{"formula": "Ti3CAs", "sg": "#63", "xc": "r2SCAN", "average interband dielectric loss factor ε″ over the 800–2500 nm band": 34}
{"formula": "Mn3Cr2Ti", "sg": "#123", "xc": "r2SCAN", "average interband dielectric loss factor ε″ over the 800–2500 nm band": 20}
{"formula": "La3Pt2Au3", "sg": "Cmcm", "xc": "r2SCAN", "average interband dielectric loss factor ε″ over the 800–2500 nm band": 37}
{"formula": "Ca2Pt2Ge3", "sg": "Cmcm", "xc": "r2SCAN", "average interband dielectric loss factor ε″ over the 800–2500 nm band": 17}
{"formula": "UCoGa5", "sg": "P4/mmm", "xc": "r2SCAN", "average interband dielectric loss factor ε″ over the 800–2500 nm band": 28}
{"formula": "NbAs", "sg": "P63/mmc", "xc": "r2SCAN", "average interband dielectric loss factor ε″ over the 800–2500 nm band": 44}
{"formula": "V2Ta2TiB6", "sg": "#65", "xc": "r2SCAN", "average interband dielectric loss factor ε″ over the 800–2500 nm band": 44}
{"formula": "TaHf2Ge6", "sg": "#21", "xc": "r2SCAN", "average interband dielectric loss factor ε″ over the 800–2500 nm band": 32}
{"formula": "AlTi", "sg": "#51", "xc": "r2SCAN", "average interband dielectric loss factor ε″ over the 800–2500 nm band": 34}
{"formula": "TiTaP", "sg": "Pnma", "xc": "r2SCAN", "average interband dielectric loss factor ε″ over the 800–2500 nm band": 38}
{"formula": "Al5PdCo2Hf2", "sg": "#127", "xc": "r2SCAN", "average interband dielectric loss factor ε″ over the 800–2500 nm band": 43}
{"formula": "Al5FeY", "sg": "#123", "xc": "r2SCAN", "average interband dielectric loss factor ε″ over the 800–2500 nm band": 39}
{"formula": "Ni2SrP4", "sg": "#70", "xc": "r2SCAN", "average interband dielectric loss factor ε″ over the 800–2500 nm band": 19}
{"formula": "Sr3Zn2Sn4", "sg": "C2/m", "xc": "r2SCAN", "average interband dielectric loss factor ε″ over the 800–2500 nm band": 15}
{"formula": "PtNi3Si4", "sg": "#6", "xc": "r2SCAN", "average interband dielectric loss factor ε″ over the 800–2500 nm band": 18}
{"formula": "SrLaMg2Rh", "sg": "P4/mmm", "xc": "r2SCAN", "average interband dielectric loss factor ε″ over the 800–2500 nm band": 23}
{"formula": "Ni2MgP2", "sg": "#139", "xc": "r2SCAN", "average interband dielectric loss factor ε″ over the 800–2500 nm band": 16}
{"formula": "Ga3ZnMg4", "sg": "#123", "xc": "r2SCAN", "average interband dielectric loss factor ε″ over the 800–2500 nm band": 59}
{"formula": "AlCuPdZr", "sg": "#186", "xc": "r2SCAN", "average interband dielectric loss factor ε″ over the 800–2500 nm band": 24}
{"formula": "YTi2CoIr", "sg": "I4mm", "xc": "r2SCAN", "average interband dielectric loss factor ε″ over the 800–2500 nm band": 32}
{"formula": "Pd8GaTe2", "sg": "Immm", "xc": "r2SCAN", "average interband dielectric loss factor ε″ over the 800–2500 nm band": 38}
{"formula": "SnInRh2", "sg": "#139", "xc": "r2SCAN", "average interband dielectric loss factor ε″ over the 800–2500 nm band": 20}
{"formula": "BaIrIn", "sg": "C2/m", "xc": "r2SCAN", "average interband dielectric loss factor ε″ over the 800–2500 nm band": 25}
{"formula": "AmOBr", "sg": "#129", "xc": "r2SCAN", "average interband dielectric loss factor ε″ over the 800–2500 nm band": 2.3}